First-principles data

Within r2SCAN, tin selenide [No. 31] is found to have a net magnetization of 0.0 μ_B/atom. ScO(OH) [Cmc21] was studied in r2SCAN+D4, where its net magnetization equals 0.0 μ_B/atom. C<sub>38</sub>P<sub>7</sub>Sr<sub>14</sub> [No. 147] was studied in r2SCAN+rVV10, where its net magnetization equals 0.0 μ_B/atom. Within r2SCAN, Li<sub>2</sub>N<sub>2</sub>OTi<sub>2</sub> [No. 160] is found to have a net magnetization of 0.0 μ_B/atom. Br<sub>2</sub>H<sub>2</sub>Hf [No. 164] was studied in optB86b-vdW, where its net magnetization equals 0.0 μ_B/atom. Within r2SCAN+rVV10, hafnium disulfide [No. 186] is found to have a net magnetization of 0.0 μ_B/atom. Within r2SCAN+rVV10, PbBrCl3 [C2/m] is found to have a net magnetization of 0.0 μ_B/atom. beryllium metaphosphate [No. 1] was studied in r2SCAN+rVV10, where its net magnetization equals 0.0 μ_B/atom.